DFT results

When Fe5O8 (P21/c) (double counting: following, bands: pbesol, kelvin: 600) is calculated with PBEsol+DMFT at 600 K, the relative spectral weight of the magnetic ions at the poorer edge of that gap is 11 %.
We ran DFT (r2SCAN) on ZrTiCr2As2 (Pmc21) and found that its ρ is 6.81 g cm⁻³, its decomposition energy ΔEd (compound minus competing phases) is 82 meV per atom, its cohesive energy Ec is 4.56 eV per atom and its Fermi-level density of states is 0.27 per eV per atom.